{"compound": "NdCuO2", "space_group": "R-3m", "method": "r2SCAN", "energy separation between the CBM and the opposite-spin conduction band edge [eV]": 0.00, "vertical energy gap from the conduction band edge to the next band up [eV]": 1.63, "smallest energy separation to the next band among states near the valence band maximum [eV]": 0.00, "minimum eigenvalue of the hole effective-mass tensor [m_e]": 1.23, "m_h* along the heaviest direction [m_e]": 4.32, "absolute VBM offset between spin channels [eV]": 0.00}
{"compound": "wurtsalt ZnZrN2", "space_group": "P3m1", "method": "a calculation of effective masses (r2SCAN on HSE06's structure, without spin-orbit coupling)", "energy separation between the CBM and the opposite-spin conduction band edge [eV]": 0.00, "vertical energy gap from the conduction band edge to the next band up [eV]": 2.21, "smallest energy separation to the next band among states near the valence band maximum [eV]": 0.00, "minimum eigenvalue of the hole effective-mass tensor [m_e]": 0.46, "m_h* along the heaviest direction [m_e]": 1.65, "absolute VBM offset between spin channels [eV]": 0.00}
{"compound": "LiBS2", "space_group": "I-42d", "method": "a calculation of effective masses (r2SCAN on HSE06's structure, without spin-orbit coupling)", "energy separation between the CBM and the opposite-spin conduction band edge [eV]": 0.00, "vertical energy gap from the conduction band edge to the next band up [eV]": 2.58, "smallest energy separation to the next band among states near the valence band maximum [eV]": 0.63, "minimum eigenvalue of the hole effective-mass tensor [m_e]": 0.43, "m_h* along the heaviest direction [m_e]": 0.64, "absolute VBM offset between spin channels [eV]": 0.00}
{"compound": "NaLi5MgTe4", "space_group": "C2/c", "method": "r2SCAN", "energy separation between the CBM and the opposite-spin conduction band edge [eV]": 0.00, "vertical energy gap from the conduction band edge to the next band up [eV]": 0.03, "smallest energy separation to the next band among states near the valence band maximum [eV]": 0.00, "minimum eigenvalue of the hole effective-mass tensor [m_e]": 0.83, "m_h* along the heaviest direction [m_e]": 2.25, "absolute VBM offset between spin channels [eV]": 0.00}
{"compound": "LiPtAsS2", "space_group": "P2_1", "method": "r2SCAN", "energy separation between the CBM and the opposite-spin conduction band edge [eV]": 0.00, "vertical energy gap from the conduction band edge to the next band up [eV]": 1.12, "smallest energy separation to the next band among states near the valence band maximum [eV]": 0.00, "minimum eigenvalue of the hole effective-mass tensor [m_e]": 0.69, "m_h* along the heaviest direction [m_e]": 4.44, "absolute VBM offset between spin channels [eV]": 0.00}
{"compound": "SiC", "space_group": "P6_3", "method": "a calculation of effective masses (r2SCAN on HSE06's structure, without spin-orbit coupling)", "energy separation between the CBM and the opposite-spin conduction band edge [eV]": 0.00, "vertical energy gap from the conduction band edge to the next band up [eV]": 0.70, "smallest energy separation to the next band among states near the valence band maximum [eV]": 0.00, "minimum eigenvalue of the hole effective-mass tensor [m_e]": 0.46, "m_h* along the heaviest direction [m_e]": 3.77, "absolute VBM offset between spin channels [eV]": 0.00, "measured": "SiC (phase not stated): hole mass = 1 m_e"}
{"compound": "NaCu3Hf2O6", "space_group": "C2/m", "method": "r2SCAN", "energy separation between the CBM and the opposite-spin conduction band edge [eV]": 0.00, "vertical energy gap from the conduction band edge to the next band up [eV]": 0.99, "smallest energy separation to the next band among states near the valence band maximum [eV]": 0.00, "minimum eigenvalue of the hole effective-mass tensor [m_e]": 2.84, "m_h* along the heaviest direction [m_e]": 12.02, "absolute VBM offset between spin channels [eV]": 0.00}
{"compound": "Be2Si3CN4", "space_group": "Cmc21", "method": "a calculation of effective masses (r2SCAN on HSE06's structure, without spin-orbit coupling)", "energy separation between the CBM and the opposite-spin conduction band edge [eV]": 0.00, "vertical energy gap from the conduction band edge to the next band up [eV]": 1.41, "smallest energy separation to the next band among states near the valence band maximum [eV]": 0.59, "minimum eigenvalue of the hole effective-mass tensor [m_e]": 0.30, "absolute VBM offset between spin channels [eV]": 0.00, "splitting between the top two valence bands at the VBM [eV]": 0.68}
{"compound": "Mg4B6O13", "space_group": "I-43m", "method": "a calculation of effective masses (r2SCAN on HSE06's structure, without spin-orbit coupling)", "energy separation between the CBM and the opposite-spin conduction band edge [eV]": 0.00, "vertical energy gap from the conduction band edge to the next band up [eV]": 3.73, "smallest energy separation to the next band among states near the valence band maximum [eV]": 0.00, "minimum eigenvalue of the hole effective-mass tensor [m_e]": 6.31, "m_h* along the heaviest direction [m_e]": 6.31, "absolute VBM offset between spin channels [eV]": 0.00}
{"compound": "Pb3O4", "space_group": "P4_2/mbc", "method": "a calculation of effective masses (r2SCAN on HSE06's structure, without spin-orbit coupling)", "energy separation between the CBM and the opposite-spin conduction band edge [eV]": 0.00, "vertical energy gap from the conduction band edge to the next band up [eV]": 1.10, "smallest energy separation to the next band among states near the valence band maximum [eV]": 0.00, "minimum eigenvalue of the hole effective-mass tensor [m_e]": 1.54, "m_h* along the heaviest direction [m_e]": 1.96, "absolute VBM offset between spin channels [eV]": 0.00}
{"compound": "SnGe2O6", "space_group": "P4_2/mnm", "method": "a calculation of effective masses (r2SCAN on HSE06's structure, without spin-orbit coupling)", "energy separation between the CBM and the opposite-spin conduction band edge [eV]": 0.00, "vertical energy gap from the conduction band edge to the next band up [eV]": 3.05, "smallest energy separation to the next band among states near the valence band maximum [eV]": 0.39, "minimum eigenvalue of the hole effective-mass tensor [m_e]": 1.33, "m_h* along the heaviest direction [m_e]": 1.97, "absolute VBM offset between spin channels [eV]": 0.00}
{"compound": "Bi2GeO5", "space_group": "Cmc21", "method": "a calculation of effective masses (r2SCAN on HSE06's structure, without spin-orbit coupling)", "energy separation between the CBM and the opposite-spin conduction band edge [eV]": 0.00, "vertical energy gap from the conduction band edge to the next band up [eV]": 1.07, "smallest energy separation to the next band among states near the valence band maximum [eV]": 0.12, "minimum eigenvalue of the hole effective-mass tensor [m_e]": 1.09, "m_h* along the heaviest direction [m_e]": 7.90, "absolute VBM offset between spin channels [eV]": 0.00}